DFT results

| Compound | Symmetry | Case | experimental value | Theory | C44 [GPa] | ν_VRH | Longitudinal sound velocity vl (polycrystalline) [km s⁻¹] | Shear sound speed (polycrystalline) [km s⁻¹] | Debye temperature ΘD from the average sound velocity [K] |
|---|---|---|---|---|---|---|---|---|---|
| tantalum vanadium tungsten carbide (Ta₃VW₂C₃) | #156 | - | - | PET-OMat-S (machine-learned potential) | 99.08 | 0.289 | 5.428 | 2.954 | 417.1 |
| cadmium tin sulfide (Cd₄SnS₅) | #139 | - | - | PET-OMAD-S (machine-learned potential) | 25.78 | 0.309 | 4.394 | 2.312 | 281.6 |
| BaSrAuAg intermetallic | #216 | - | - | DFT-HSE06 | 12.96 | 0.295 | 2.606 | 1.404 | 147.6 |
| CoNiCuAl₂ intermetallic | #156 | - | - | EAM (force field) | 21.36 | 0.405 | 5.014 | 2.002 | 274.4 |
| CoNi₂Ga₃ intermetallic | #123 | - | - | SevenNet-0 (machine-learned potential) | 60.99 | 0.411 | 4.752 | 1.843 | 270.2 |
| CsCl-type FeSi | - | under an applied pressure of 12 GPa | FeSi (P213) at ambient pressure: Debye temperature = 515 K (calorimetric) | DFT-r2SCAN | 146.7 | 0.287 | 8.704 | 4.759 | 739.5 |
| Na₂RhO₂F | #164 | - | - | PET-OMat-S (machine-learned potential) | 45.36 | 0.252 | 5.893 | 3.392 | 495.7 |
| CoNiGeSi3 | R3m | - | - | SevenNet-l3i5 (machine-learned potential) | 29.17 | 0.406 | 6.009 | 2.385 | 337.8 |